First-principles data

LuZnNO (P4/mmm) was studied in M06-SX, where its calculated band gap equals 1.5 eV.
Within HSE06, KGaSe2 (C2/c) (+0.8% biaxial strain parallel to (001)) is found to have a calculated band gap of 3.4 eV.